{"compound": "bare Cu(111)", "system": "reaction 2 PC8H18O3* → PC8H18O2* + PC8H17O3* + HO* at a full inhibitor layer of octylphosphonic acid (bound by OctPO3H2 → PC8H18O3* + ½ H2; 5.4 per nm²), 1.48 nm² cell", "method": "r2SCAN+rVV10", "remark": "this method missed its lab check on layers' densities and losses; other bonds change too; the products may lie far above their lowest places", "ΔE_r (products adsorbed on the surface) [eV]": 2.03}
{"compound": "AlN(0001), with NH2 on three in four of the top Al atoms and NH3 on the rest, carrying the product of N-H* + Ru(dmpd)2 → N-Ru(dmpd)* + Hdmpd", "system": "reaction Ru(dmpd)* + H2 → RuH* + Hdmpd, 1.00 nm² cell", "method": "rev-vdW-DF2//r2SCAN+rVV10", "remark": "not checked against measurements; a structure isn't fully relaxed; the polar slab has an unscreened field; the precursor's own reaction is doubtful; the reference surface relaxed to a lower form", "reaction energy from the separated reactants to the separated products [eV]": 3.11, "desorption energy of the gaseous by-product [eV]": 2.61}
{"compound": "bare TiN(100)", "system": "reaction [C8H17S]* + MoO2Cl2 → Cl* + [C8H17S]MoO2Cl* at a full inhibitor layer of 1-octanethiol (bound by OctSH → C8H17S* + ½ H2; 5.6 per nm²), less one molecule per cell,, 1.78 nm² cell", "method": "rev-vdW-DF2//r2SCAN+rVV10", "remark": "not checked against measurements; other bonds change too; the reference layer relaxed to a lower form", "reaction energy from the separated reactants to the separated products [eV]": 0.60}
{"compound": "OH-terminated monoclinic HfO2(-111) (2.3 terminal and 2.3 bridging OH nm⁻²)", "system": "reaction [C4H9S]* + MoO2Cl2 → Cl* + [C4H9S]MoO2Cl at a full inhibitor layer of butanethiol (bound by BuSH + OH* → C4H9S* + H2O; 3.8 per nm²), slab cell with a surface area of 1.31 nm²", "method": "optB88-vdW//r2SCAN+rVV10", "remark": "not checked against measurements", "reaction energy from the separated reactants to the separated products [eV]": 0.56}
{"compound": "dried amorphous SiO2 surface exposing strained Si sites (free OH density 1.4 nm⁻²)", "system": "reaction [C4H9S]* + Ru(tmm)(CO)3 → [C4H9S]Ru(tmm)(CO)2* + CO (Ru(tmm)(CO)3 = tricarbonyl(trimethylenemethane)ruthenium) at a full inhibitor layer of butanethiol (bound by BuSH → C4H9S* + H*; 0.7 per nm²), slab cell with a surface area of 1.45 nm²", "method": "optB88-vdW//r2SCAN+rVV10", "remark": "not checked against measurements; one patch of a glass that a learned potential made; the slab has a lower form", "E(adsorbed products) − E(separated reactants) [eV]": 0.06, "reaction energy from the separated reactants to the separated products [eV]": 0.32}
{"compound": "fluorine-functionalized amorphous Al2O3 at a coverage of 7.2 F/nm²", "system": "reaction Ru(PhEt)(Et-chd) → Ru(PhEt)* + Et-chd (Ru(PhEt)(Et-chd) = (1-ethyl-1,4-cyclohexadiene)(ethylbenzene)ruthenium), slab cell with a surface area of 1.11 nm²", "method": "HSE06-D3(BJ)//r2SCAN+rVV10", "remark": "not checked against measurements; one patch of a glass that a learned potential made; the slab has a lower form", "E(adsorbed products) − E(separated reactants) [eV]": 0.31, "reaction energy from the separated reactants to the separated products [eV]": 0.87, "desorption energy of the gaseous by-product [eV]": 0.56}
{"compound": "clean Mo(110)", "system": "reaction ZnEt2 → ZnEt* + Et* (ZnEt2 = diethylzinc) at a full inhibitor layer of butanethiol (bound by BuSH → C4H9S* + ½ H2; 5.9 per nm²), less one molecule per cell,, slab cell with a surface area of 1.54 nm²", "method": "r2SCAN+rVV10", "remark": "not checked against measurements", "E(adsorbed products) − E(separated reactants) [eV]": -1.59}
{"compound": "clean W(110)", "system": "reaction [C4H9O3P]H* + MoF6 → [C4H9O3P]MoF5* + HF at a full inhibitor layer of butylphosphonic acid (bound by BuPO3H2 → PC4H10O3* + ½ H2; 5.4 per nm²), less one molecule per cell,, slab cell with a surface area of 1.48 nm²", "method": "r2SCAN+rVV10", "remark": "not checked against measurements; the reference layer relaxed to a lower form", "reaction energy from the separated reactants to the separated products [eV]": -3.09}
{"compound": "Ru(0001), with a full layer of H in fcc hollows", "system": "reaction RuCp2 → C10H9Ru* + H* (by C-H scission; RuCp2 = bis(cyclopentadienyl)ruthenium), 1.01 nm² cell", "method": "optB88-vdW//r2SCAN+rVV10", "remark": "not checked against measurements", "reaction energy to the adsorbed products relative to the separated reactants (annealed surface) [eV]": 0.63}
{"compound": "amorphous Si3N4 with 4.3 NH2 and 4.3 NH per 100 Å² of surface", "system": "reaction N-H* + Ir(MeCp)(chd) → N-Ir(MeCp)(chd·H)* (Ir(MeCp)(chd) = (1,3-cyclohexadiene)(methylcyclopentadienyl)iridium), slab cell with a surface area of 1.16 nm²", "method": "r2SCAN+rVV10", "remark": "not checked against measurements; its edge-sharing tetrahedra may be unusually reactive; one patch of a glass that a learned potential made; the slab has a lower form", "reaction energy to the adsorbed products relative to the separated reactants (annealed surface) [eV]": 0.08}
{"compound": "amorphous MoO3 with 4.1 OH per nm² (a model of molybdenum's native oxide)", "system": "reaction C4H12NSi* + H2 → C4H13NSi + H* at a full inhibitor layer of bis(dimethylamino)dimethylsilane (bound by SiMe2(NMe2)2 + H* → SiC4H12N* + C2H7N; 2.0 per nm²), 1.46 nm² cell", "method": "HSE06-D3(BJ)//r2SCAN+rVV10", "remark": "r2SCAN+rVV10 missed its lab check on layers' densities and losses; one patch of a glass that a learned potential made", "reaction energy from the separated reactants to the separated products [eV]": 1.84}
{"compound": "H–Si(110) (every top-layer Si singly H-terminated)", "system": "reaction Si-H* + MoOCl4 → Si-(MoOCl4·H)*, slab cell with a surface area of 1.25 nm²", "method": "optB88-vdW//r2SCAN+rVV10", "remark": "not checked against measurements", "E(adsorbed products) − E(separated reactants) [eV]": -0.38}
{"compound": "bare Pt(111)", "system": "reaction Ru(EtCp)(dmpd) → Ru(EtCp)* + dmpd* (Ru(EtCp)(dmpd) = (2,4-dimethylpentadienyl)(ethylcyclopentadienyl)ruthenium), 1.07 nm² cell", "method": "RPBE//r2SCAN+rVV10", "remark": "not checked against measurements; its electronic state is in doubt", "E(adsorbed products) − E(separated reactants) [eV]": 0.34}